Calculated properties

| formula | space group | case | theory | d_min(Cl–Cl) [Å] |
|---|---|---|---|---|
| Hf2Pd2Te7Cl | C2/m | close pair | r²SCAN+rVV10 | 3.386 |
| Ca₂Hf₂Ge₂O₉Cl | P1, triclinic | distant dopant pair | r2SCAN meta-GGA | 5.263 |
| Pd₈Te₇Cl | Pmm2, orthorhombic | pair in the middle configuration | r2SCAN meta-GGA | 4.110 |
| Bi₈Se₅Cl | Cm, monoclinic | two dopants in close proximity | r²SCAN+D3(BJ) | 4.022 |
| Nb₂Sn₄S₆Se₅Cl | Cm, monoclinic | two dopants in close proximity | r²SCAN+D3(BJ) | 3.308 |
| Pt₃Pd₃S₁₁Cl | P1, triclinic | distant dopant pair | r²SCAN+D3(BJ) | 5.802 |